DFT results

formula, space group, case, functional, remark, result
Ba2LuZrO6, C2/m, -, AM05+U, -, DOS near EF (about ±0.2 eV) 1.018 states/eV per atom
Al2Ni3CuTi2, "P-4m2, #115", -, HSE06, -, DOS near EF (about ±0.2 eV) 0.472 states/eV per atom
ZnCuIrLa, "R3m, #160", -, GGA-PBEsol, -, DOS near EF (about ±0.2 eV) 0.519 states/eV per atom; average Fermi velocity 4.171 10⁵ m/s; Hill-averaged shear modulus GH 33.74 GPa; isotropic Young's modulus in the Voigt–Reuss–Hill (VRH) scheme 90.20 GPa; elastic constant C11 155.2 GPa; elastic constant C12 73.61 GPa
BiGd2O2, "I4/mmm, #139", -, HSE12, -, DOS near EF (about ±0.2 eV) 0.101 states/eV per atom; spin polarization P close to the Fermi level -1.55 %; max. atomic spin moment ms 6.942 μB
L12 CuAu3, -, uniaxially strained by -3% along [111], GGA-PBEsol, doubtful, DOS near EF (about ±0.2 eV) 0.289 states/eV per atom; average Fermi velocity 8.803 10⁵ m/s; elastic strain energy 3.789 meV atom⁻¹
ScZn4Al, F-43m, -, r²SCAN, -, DOS near EF (about ±0.2 eV) 0.444 states/eV per atom
AlCr2Mo, "Fm-3m, #225", -, GGA-PBEsol, -, DOS near EF (about ±0.2 eV) 0.483 states/eV per atom; average Fermi velocity 2.151 10⁵ m/s; spin polarization P close to the Fermi level -9.06 %; Hill-averaged shear modulus GH 101.2 GPa; isotropic Young's modulus in the Voigt–Reuss–Hill (VRH) scheme 259.6 GPa; elastic constant C11 308.9 GPa
Pt5GaP, P4/mmm, -3% uniaxial strain along [110], LDA, -, DOS near EF (about ±0.2 eV) 0.196 states/eV per atom